| Crystal | Space group | System | Functional | Remark | Result |
|---|---|---|---|---|---|
| AlLuO₃ | P3m1, #156 | - | GW (G0W0@PBE) | doubtful | calculated Eg (direct) 1.841 eV |
| CuAu-ordered GaP₀.₅As₀.₅ | - | - | GFN1-xTB (tight binding) | - | bulk modulus 63 GPa |
| NbV₂In | Ama2, #40 | ε_biax = -1.5% in the (001) plane | DFT (PBE) | - | longest center-to-vertex distance in the Nb coordination polyhedron 3.113 angstrom; strain component in the direction normal to (001) 1.777 % |
| TiSnSi₂O₈ | Immm, #71 | - | mBJ | - | harmonic mean of the directional hole effective masses 1.880 m_0 |
| ordered In₀.₅Ga₀.₅As | P3m1, #156 | ε_biax = -0.75% in the (112̄0) plane | r2SCAN meta-GGA | - | mean atomic volume 25 Å³ per atom |
| TaNbMoSi₆ | P222₁, #17 | P2221-ordered, unlike-pair fraction 0% | DFT (PBE) | - | DOS within ~0.4 eV of EF 0.296 states/eV per atom; energy per atom referenced to the P2 atomic arrangement -5.768 meV per atom |
| SnCdS2 | - | sheet, on the lattice of SnCdSe2 | DFT (PBE) | - | electron band mass 0.40 m_0 |
| HfMoO4 | Pc | - | WC | - | DOS within ~0.4 eV of EF 0.390 states/eV per atom |
| Mg2AsCl | R3m | - | DFT-LDA | - | ΔEf -0.9 eV per atom |
| Cu₂BiSb | P6̄m2, #187 | - | PET-OMAD-S (machine-learned potential) | without LO-TO splitting | highest Γ-point phonon frequency 211 1/cm |
| ordered SnS₁.₇₅Se₀.₂₅ | R3m, #160 | - | DFT (PBE) | - | mean atomic volume 25 Å³ per atom |
| SnReSe4 | P2/m | - | DFT-LDA | - | net magnetic moment μ 0.1 Bohr magnetons per atom |